Computed values

LiAgMoO₄ [No. 82] by mBEEF → formation energy -1.91 eV/atom